| compound | symmetry | system | method | remark | calculated electronic band gap [eV] |
|---|---|---|---|---|---|
| ordered RuGe<sub>0.25</sub>Si<sub>0.75</sub> | R3 | uniaxial [0001] strain of +2.4%, laterally clamped | DFT (LDA) | doubtful: the gap is so narrow that the bands may be crossed or inverted | 0.13 |